Computed values

r²SCAN+D3(BJ)-ATM predicts that an arsenic dopant on a selenium site (As_{Se}) (site 4 of 8) in trigonal Cd4HgZn3Se8 in P3m1, #156 (1 of 24 replaced) has an energy of substitution of 2.20 eV. HSE06 gives a strontium dopant on a rubidium site (Sr_{Rb}) in cubic Rb2KCoH6 in Fm-3m, #225 (1 of 8 replaced) (remark: doubtful: it includes the strain energy of another functional's geometry) an energy of substitution of 0.52 eV. PBEsol predicts that a bismuth dopant on a magnesium site (Bi_{Mg}) in tetragonal MgCd2HgSe4 in I-42m, #121 (1 of 4 replaced) has an energy of substitution of 3.08 eV. r²SCAN predicts that a cadmium dopant on a silver site (Cd_{Ag}) in orthorhombic TiMo5IrAg in Pmm2, #25 (1 of 4 replaced) has an energy of substitution of -0.15 eV. vdW-DF-cx predicts that V substituting for Cr (site 2 of 2) in Cr2AlC in R3m (1 in 14) (remark: doubtful: it includes the strain energy of another functional's geometry) has an energy of substitution of -0.70 eV. PET-OMat-S+D3(BJ) (machine-learned potential) predicts that Te substituting for S (site 1 of 7) in Hf3ZrS7Se in P3m1 (1 in 28) has an energy of substitution of 1.36 eV. r²SCAN gives a cadmium dopant on a copper site (Cd_{Cu}) in chalcopyrite CuAlTe2 (1 of 8 replaced) an energy of substitution of 1.17 eV. MS1 predicts that a cadmium dopant on a copper site (Cd_{Cu}) in B2 PdCu in Pm-3m, #221 (1 of 16 replaced) (remark: doubtful: it includes the strain energy of another functional's geometry) has an energy of substitution of -0.44 eV. optB88-vdW predicts that a tungsten dopant on a scandium site (W_{Sc}) in hexagonal ScAg3Zn2 in P6_3/mmc, #194 (1 of 6 replaced) (remark: doubtful: it includes the strain energy of another functional's geometry) has an energy of substitution of 3.59 eV. HSE06 predicts that a tantalum dopant on a cadmium site (Ta_{Cd}) in tetragonal CdSiP2 in I-42d, #122 (1 of 10 replaced) has an energy of substitution of 2.08 eV. r²SCAN+rVV10 predicts that a cobalt dopant on an iridium site (Co_{Ir}) in cubic CaIrP in P2_13, #198 (1 of 8 replaced) has an energy of substitution of 0.90 eV. PBEsol gives a tellurium dopant on a sulfur site (Te_{S}) (next to 2 Al) in monoclinic AcAlS3 in C2/m, #12 (1 of 18 replaced) an energy of substitution of 1.98 eV. TM gives a gadolinium dopant on a calcium site (Gd_{Ca}) in cotunnite-type CaF2 (1 of 8 replaced) (remark: doubtful: it includes the strain energy of another functional's geometry) an energy of substitution of 2.03 eV. SCAN+rVV10 predicts that a lead dopant on an arsenic site (Pb_{As}) in skutterudite IrAs3 (1 of 24 replaced) (remark: doubtful: it includes the strain energy of another functional's geometry) has an energy of substitution of 2.00 eV. r²SCAN+D3(BJ)-ATM gives Sb substituting for Se (site 1 of 2) in Sn3S4Se2 in P3m1 (1 in 14) an energy of substitution of 2.17 eV. PBEsol gives Cu substituting for Ni in CaNiN in P42/mmc (1 in 8) an energy of substitution of 0.64 eV. BLYP predicts that a lead dopant on a germanium site (Pb_{Ge}) in monoclinic Ba2GeSe4 in P2_1/m, #11 (1 of 4 replaced) (remark: doubtful: it includes the strain energy of another functional's geometry) has an energy of substitution of 0.87 eV. PET-OMat-S (machine-learned potential) predicts that an indium dopant on a gallium site (In_{Ga}) in orthorhombic Mg2Zn3Ga4 in Fmmm, #69 (1 of 16 replaced) has an energy of substitution of 0.08 eV. r²SCAN+SOC gives a gallium dopant on a germanium site (Ga_{Ge}) (5-fold site) in tetragonal BaPtGe3 in I4mm, #107 (1 of 15 replaced) (remark: doubtful: it includes the strain energy of another functional's geometry) an energy of substitution of -0.06 eV. SevenNet-0 (machine-learned potential) gives a tin dopant on a phosphorus site (Sn_{P}) (site 4 of 4) in monoclinic InAl2BP4 in Pm, #6 (1 of 16 replaced) an energy of substitution of 0.67 eV. PBEsol gives a europium dopant on a strontium site (Eu_{Sr}) in rhombohedral SrCuAl2 in R-3m, #166 (1 of 8 replaced) an energy of substitution of -0.19 eV. r²SCAN predicts that a tantalum dopant on a barium site (Ta_{Ba}) in cubic BaFeO3 in Pm-3m, #221 (1 of 8 replaced) (remark: doubtful: it includes the strain energy of another functional's geometry) has an energy of substitution of 0.10 eV. r²SCAN gives La substituting for Y in Mg2YPd3 in P4/mmm (1 in 4) an energy of substitution of 0.63 eV. r²SCAN+D3(BJ) gives S substituting for Te in Nb3Te2 in I4/mmm (1 in 10) an energy of substitution of -1.13 eV. MACE-MPA-0 (machine-learned potential) predicts that an yttrium dopant on a scandium site (Y_{Sc}) (site 1 of 2) in rhombohedral Sc3InO6 in R-3, #148 (1 of 12 replaced) has an energy of substitution of 0.43 eV. OFR2 gives a tin dopant on an indium site (Sn_{In}) in monoclinic Pd2InO4 in C2/c, #15 (1 of 4 replaced) (remark: doubtful: it includes the strain energy of another functional's geometry) an energy of substitution of -0.55 eV. HSE06 gives an indium dopant on a gallium site (In_{Ga}) in trigonal GaAl3N2P2 in P3m1, #156 (1 of 4 replaced) (remark: doubtful: it includes the strain energy of another functional's geometry) an energy of substitution of 0.56 eV. MACE-MPA-0 (machine-learned potential) gives Pb substituting for Sn in SrSnO3 in R-3c (1 in 8) an energy of substitution of 2.64 eV. HSE06 predicts that Na substituting for Ca in LiCa3SbO6 in R-3c (1 in 12) (remark: doubtful: it includes the strain energy of another functional's geometry) has an energy of substitution of 5.63 eV. r²SCAN predicts that a scandium dopant on an yttrium site (Sc_{Y}) (10-fold site) in rhombohedral Y3Pd2 in R-3, #148 (1 of 18 replaced) has an energy of substitution of 0.06 eV. PET-OMat-S (machine-learned potential) gives a copper dopant on a silicon site (Cu_{Si}) in tetragonal HfNi2Si2 in I4/mmm, #139 (1 of 10 replaced) an energy of substitution of 1.70 eV. r²SCAN predicts that Cd substituting for Ag (6-fold site) in AgTeO3 in P21/m (1 in 8) has an energy of substitution of -0.82 eV.